Computed values

Task: estimate the PBEsol ΔSCF on r2SCAN+rVV10 geometries result for a C atom (bonded to F and 2 C, and to Al of the surface) of intact adsorbed hexafluorobutadiene on bare AlN(10-10) (coverage 1.08 per nm²) (remark: its lab check passed, but had no case like this; at best metastable, as a reacted form is lower).
Answer: E_B(C 1s) (adsorbate-free surface E_vac = 0, calibrated to one experimental line) 291.45 eV

Task: estimate the HISS + transition-state theory with r2SCAN prefactors result for hydrogen interstitial defect in a-In-Zn-O, In/Zn = 1/2 (sample #6, 156 atoms) (remark: a learned potential made the glass; the activation energy is too high, to judge by measurements).
Answer: log10 of the defect diffusion coefficient in cm²/s for charge state +1 at 100 °C -17.4, log10 of the defect diffusion coefficient in cm²/s for charge state +1 at 200 °C -13.8, log10 of the defect diffusion coefficient in cm²/s for charge state +1 at 300 °C -11.5 and log10 of the defect diffusion coefficient in cm²/s for charge state +1 at 400 °C -9.8

Q: What does r2SCAN+rVV10 give for polar orthorhombic Hf0.5Zr0.5O2 (space group Pca2_1) with 3.12% of the cations replaced by Ca and 3.12% by W (cell relaxed to zero stress, single Hf15Zr15CaWO64 SQS, lowest-energy polarization inversion path found with no imposed uniformity, 32 f.u.) (remark: not checked against measurements)?
A: The polarisation switching barrier is 34.7 meV per formula unit.

Task: estimate the hybrid DFT (HSE06) result for an As dangling bond (backed by one As, one Ga and one In) with added SH near the interface of Al2O3 on As-terminated In0.5Ga0.5As(001) (0.9 Å below the upper Al2O3/As-terminated In0.5Ga0.5As(001) interface (interface 1), in the In0.5Ga0.5As) (remark: one site in one model; the site was built around H, so may be tight; a lower structure may be missing; the passivant also bonds to other atoms; not checked against measurements).
Answer: binding energy (positive if bound) relative to a free SH radical, Fermi level at mid-gap of In0.5Ga0.5As 2.04 eV and SH dissociation energy to the free SH radical, Fermi level at the conduction-band edge of In0.5Ga0.5As 1.78 eV

Task: estimate the r2SCAN+rVV10 result for vacancy-compensated Y-doped HfO2 in the antipolar Pbca structure, 12.5% Y on cation sites, 3.12% V_O on O sites (polar-phase (001) in-plane lattice, ε_∥ = 0%, this phase in its lowest-energy epitaxial orientation, single quasirandom Hf28Y4O62 supercell) (remark: not checked against measurements).
Answer: calculated band gap (counting any defect levels) 4.34 eV

Task: estimate the DFT (r2SCAN) result for cubic hafnium(IV) carbide (space group Fm-3m, No. 225) ([100] tensile deformation with full transverse and shear relaxation) (remark: past the first instability in r2SCAN).
Answer: volumetric strain at a tensile strain of 25% 18.5 %

Q: What does r2SCAN+rVV10//rev-vdW-DF2 give for the reaction CH* → C* + H* on Al-terminated Al3Ti(110) precovered with 10.7 C per nm² (surface cell area 1.4 nm²) (remark: the same calculation in rev-vdW-DF2 missed its lab check on clean surfaces' barriers; the surface itself rearranges; the layer rearranges into a lower form than its reference; an adsorbed state may be short-lived; the layer has a lower arrangement that the search missed; counts from the reactant's rearranged layer; may include a further rebuilding of the surface)?
A: The E_TS − E_IS, with the adsorbed reactant as initial state is 1.41 eV.

Q: What does r2SCAN+rVV10 give for a surface Zr atom (bonded to 5 O, and to C of the adsorbate; 0.9 Å below the adsorbate-free surface's top heavy atom) beside the adsorbed product of the step ZnEt* → Zn* + Et* (earlier: ZnEt2 dissociates at its bond to Et) on clean monoclinic ZrO2(-111) slab (coverage 0.75 × 10¹⁴ cm⁻²) (remark: the product may have lower forms)?
A: The shortest Zr–O bond length is 1.97 Å, the distance from Zr to its farthest bonded O neighbor is 2.21 Å and the interatomic distance of the Zr-C bond (substrate to adsorbate) is 2.88 Å.

Task: estimate the transition-state theory on RPBE//r2SCAN+rVV10 result for the etch step (*N)2SiF2 + HCl(g) → (*N)SiClF2 + *NH (HCl breaking the Si-N back bond; once the site has reacted with 1 HF; the site also has a dative bond to *NH2) on NH2/NH-terminated β-Si3N4(0001) (6.0 and 6.0 nm⁻², respectively) (1.50 nm² surface cell) (remark: r2SCAN+rVV10 missed its lab check on barriers; a higher saddle may lie on the way; a lower path may exist).
Answer: log10 of the rate per vacant site in s⁻¹ for barrier crossing from the gas phase, 1 Torr and 250 °C -27.2, log10 of the rate per vacant site in s⁻¹ for barrier crossing from the gas phase, 1 Torr and 600 °C -15.5, log10 of the surface reaction rate constant in s⁻¹ at 25 °C, from the adsorbed state -45.9, log10 of the surface reaction rate constant in s⁻¹ at 250 °C, from the adsorbed state -20.9 and log10 of the surface reaction rate constant in s⁻¹ at 600 °C, from the adsorbed state -7.5

Task: estimate the PBEsol on r2SCAN geometries result for an added Ag atom in a-W39Si23N38 (inserted into the largest voids, then relaxed, average over sites) (remark: the same calculation in r2SCAN missed its lab check; a learned potential made the glass; some hops end in hardly any well; single hops understate the barrier to diffusion).
Answer: min E_m (single hop) 1.85 eV

Task: estimate the rev-vdW-DF2 result for the band of the antisymmetric Hf-O stretch of OH bonded to three Hf (mixed with the antisymmetric Hf-O stretch of OH bonded to two Hf; one mode per cell) at the reacting site after the step O-H* + HfCl4 → O-HfCl3* + HCl on HfO2(001) (monoclinic, hydroxylated, 7.6 bridging OH/nm²) (cell area 1.1 nm²) (remark: not checked against measurements; the product may have lower forms; less sure, as it couples to atoms that were held).
Answer: infrared intensity I_⊥ (per cell, field perpendicular to the surface plane) 9.1 km/mol

Q: What does HISS + one-dimensional multiphonon theory with HSE06 coupling give for the point defect Cl_P in zincblende gallium monophosphide (space group F-43m, No. 216) (spin magnetic moments of 0 and 1 μB in charge states +2 and +1, respectively) (remark: one charge is never the lowest (negative U); other routes probably dominate; such values missed their lab check badly, and real capture can be far faster)?
A: The direct nonradiative multiphonon electron capture cross section at T = 300 K, initial charge state +2 is 1.2e-22 cm².

Task: estimate the HSE06 ΔSCF on r2SCAN+rVV10 geometries result for a C atom (bonded to 3 H and F) of intact adsorbed CH3F on bare α-Al2O3(0001) (coverage 0.73 per nm²) (remark: not checked against measurements; less sure, as electrons probably drifted into a level that the hole pulls down).
Answer: ΔBE(C 1s) vs. C bonded to 3 H and F in CH3F(g) -0.04 eV

Q: What does PBEsol (partly with r2SCAN force constants) + T-matrix and Boltzmann transport give for Pd on Mg's site in MgO (space group Fm-3m) (neutral, 2 unpaired electrons) (remark: the same calculation in r2SCAN missed its lab check; leaves out scattering by the defect's spin or reorientation)?
A: The concentration of defects at which the phonon thermal conductivity at 300 K falls by 10% is 2.7e+19 per cm³ and the concentration of defects at which the phonon thermal conductivity at 300 K falls by 50% is 4.6e+20 per cm³.

Q: What does harmonic transition-state theory on r2SCAN+rVV10//rev-vdW-DF2 give for cyclo[C(CH)CCCHCH(O)](ads) + O(ads) → cyclo[C(CH)CCCCH(O)](ads) + OH(ads) on Ir(100) (remark: the same calculation in rev-vdW-DF2 missed its lab check on barriers)?
A: The common logarithm of the rate constant of the forward reaction in s⁻¹ per site, at 200 °C and unit coverages is -1.4, the common logarithm of the rate constant of the forward reaction in s⁻¹ per site, at 300 °C and unit coverages is 1.0, the common logarithm of the rate constant of the forward reaction in s⁻¹ per site, at 400 °C and unit coverages is 2.8 and the log₁₀(k_−1/s⁻¹), reverse step, per site with θ = 1 for each reacting adsorbate, T = 300 °C is 3.5.

Task: estimate the transition-state theory on RPBE//r2SCAN+rVV10 result for the reaction H* + H* → H2(g) (recombinative desorption) at two top atoms that face each other across a trough (Si-H and Si-H) on H-terminated Si(110) (1.25 nm² surface cell) (remark: r2SCAN+rVV10 missed its lab check on barriers).
Answer: lg(k/s⁻¹) at 400 °C -2.4, lg(k/s⁻¹) at 600 °C 1.5, lg(k/s⁻¹) at 800 °C 4.0 and lg(k/s⁻¹) at 1000 °C 5.7

Q: What does DFT (r2SCAN) give for O on Sb's site at the Sb core of the 90° Shockley partial in GaSb (space group F-43m) (Burgers vector 1/6⟨112⟩, line along ⟨110⟩, glide plane (111), core structure: glide set, with the double-period reconstruction, one defect per 17.3 Å of line)?
A: The nearest-neighbor distance of O at the dislocation core, charge state -1 is 1.94 Å, the Loewdin partial charge of the oxygen atom at the dislocation core, for overall defect charge -1 is -0.68 e, the separation between the most favourable binding site and the centre of the dislocation core in charge state -1 is 1.1 Å and the excess Voronoi volume, in the undecorated dislocation core, of the lowest-energy site for defect charge -1 is 5.1 %.

Task: estimate the rev-vdW-DF2 result for the reaction Pt(CH3)2(CO)2* → Pt(CH3)2(CO)* + CO* on Si-terminated PtSi(011) (axes b < a < c) precovered with 5.7 Cl per nm² (surface cell area 1.58 nm²) (remark: this method missed its lab check on clean surfaces' barriers; the surface itself rearranges).
Answer: E_TS − E_IS, with the adsorbed reactant as initial state 1.26 eV

Q: What does hybrid DFT (HSE06) give for the point defect Ag_Hf in ordered Hf0.5Zr0.5O2 (space group Pc, No. 7) (spin magnetic moments of 2 and 1 μB in charge states +1 and 0, respectively, metastable in charge state 0) (remark: the same atoms are lower as another defect; the host also self-traps holes; such energies were too low in their lab check)?
A: The vertical photoionization energy for hole emission from charge state +1 is 1.83 eV.

Task: estimate the DFT (r2SCAN) result for an O atom (bonded to 2 In and 2 Zn; 3.10 Å from the defect) at an O vacancy with one H 2.8 Å away (charge -1; as H on metal; the missing O was bonded to 2 In and 1 Zn; the metals nearest to the vacant site are In at 1.8 Å, Zn at 1.9 Å, In at 2.5 Å, Zn at 2.7 Å and In at 3.6 Å) in amorphous In-Zn oxide (In:Zn = 5:1) (remark: such values missed their lab check; a learned potential made the glass; it may ionize in a larger cell; metals trap two of the electrons, and in HSE06 such forms are almost never as stable as charge +1).
Answer: oxygen-17 quadrupolar coupling C_Q -3.61 MHz and η_Q 0.64

Task: estimate the r2SCAN+rVV10 result for CH4 adsorbed on α-cristobalite SiO2(101) with 4.9 Cl per nm² (coverage 0.61 per nm², intact).
Answer: substrate deformation energy E_def,sub 0.00 eV, E_def(adsorbate) 0.00 eV, E_int between the deformed adsorbate and surface -0.14 eV, ΔE_c,nl on adsorption (nonlocal dispersion term) -0.11 eV, ZPE change on adsorption 0.04 eV and harmonic wavenumber of the highest-frequency adsorbate mode 3152 cm-1

Task: estimate the hybrid DFT (HSE06) result for a nearest-neighbor Ti_Si–N_i pair in 4H-carborundum (4H polytype, charge +2, spin 1/2, on the quasi-cubic site of Si, about Cs symmetry, nucleus: C with 1 N at 1.26 Å, 2 Si at 1.90 Å and 1 Ti at 2.79 Å, 1.26 Å from the atom with the most spin).
Answer: A_iso(¹³C) -32.0 MHz, axial component b of the carbon-13 hyperfine tensor (A∥ = a + 2b) 14.9 MHz, net spin within the atom's Voronoi cell 0.112 electrons, integrated s spin density inside the atomic PAW sphere -0.002 electrons and p contribution to the site's PAW-sphere spin magnetisation 0.050 electrons

Q: What does rev-vdW-DF2 give for Nb substituting for one Rh atom 4.5 Å beneath the stepped Rh(211) surface (remark: this method missed its lab check on pure metals)?
A: The substitution energy of Nb for Rh relative to bulk Nb and bulk Rh is -1.67 eV.

Task: estimate the optB88-vdW//rev-vdW-DF2 result for CH4 adsorbed on the Si/Ti termination of Ti5Si3(0001) (remark: the same calculation in rev-vdW-DF2 missed its lab check on binding energies; the program warned about an electronic state).
Answer: Gibbs adsorption energy within the harmonic approximation at 200 °C and 10 Pa 0.70 eV, Gibbs adsorption energy within the harmonic approximation at 300 °C and 10 Pa 0.88 eV and Gibbs adsorption energy within the harmonic approximation at 400 °C and 10 Pa 1.06 eV